Calculations on LaMnFeSi2 (I-4m2, No. 119) with DFT (PBEsol) yield a formation energy from the elements of -0.60 eV/atom.
With HSE06 hybrid DFT, we obtain for Pb6SnS7 (R-3, No. 148) a formation energy from the elements of -0.54 eV/atom.